DFT results

Pa4N5Te3 [P4/nmm] by r2SCAN => cell volume per atom 20.8 Å3/atom
Al33Co13Ti12Zn [P4/mmm] by r2SCAN => cell volume per atom 13.8 Å3/atom
CaCdO2 [Fd-3m] by HSE06 => cell volume per atom 13.3 Å3/atom
NaHf2NS2 [P-3m1] by r2SCAN => cell volume per atom 16.3 Å3/atom
PtTe5 [P-3m1] by r²SCAN+D4 => cell volume per atom 29.0 Å3/atom
Li20Al4H7F25 [Cm] by r2SCAN => cell volume per atom 9.4 Å3/atom
Ba2CeO6Th [P2_1/c] by r2SCAN => cell volume per atom 17.7 Å3/atom
C4Si3 [P4_2/mnm] by HSE06 => cell volume per atom 10.3 Å3/atom